Simulation summary

| Compound | Space group | Functional | Remark | Density of states within about 0.4 eV of the Fermi level [states/eV per atom] |
|---|---|---|---|---|
| K4PCl | R-3m | PBE+D3 | doubtful | 0.153 |